Calculated properties

HSE06 hybrid DFT run on NiVTe (P-3m1) finished: calculated minimum direct energy gap = 0.29 eV
HSE06 hybrid DFT run on BaHfTe3 (Pnma, no. 62) finished: calculated minimum direct energy gap = 0.35 eV, calculated band gap with SOC = 0.19 eV, calculated direct band gap with SOC = 0.23 eV
r2SCAN meta-GGA run on CaTi2O5 (C2, no. 5) finished: calculated minimum direct energy gap = 3.19 eV
r²SCAN+rVV10 run on Sc(NH3)2Br3 (P-1, no. 2) finished: calculated minimum direct energy gap = 3.61 eV
r²SCAN+rVV10 run on Ba3LaLuS6 (R-3c, no. 167) finished: calculated minimum direct energy gap = 2.61 eV
r²SCAN+rVV10 run on FrPaTe3 (Pm-3m) finished: calculated minimum direct energy gap = 0.56 eV, calculated band gap with SOC = 0.16 eV, calculated direct band gap with SOC = 0.16 eV
HSE06 hybrid DFT run on K2LiPaS4 (P2/m, no. 10) finished: calculated minimum direct energy gap = 2.91 eV, calculated band gap with SOC = 2.68 eV, calculated direct band gap with SOC = 2.70 eV
HSE06 hybrid DFT run on SrYSi4N7 (P63mc, no. 186) finished: calculated minimum direct energy gap = 4.32 eV, calculated band gap with SOC = 4.16 eV